Computed values

Calculations on AgFeSnSe4 (space group Imma) (-1% biaxial strain in the (001) plane) with HSE06 (remark: doubtful) yield a theoretical band gap of 0.35 eV.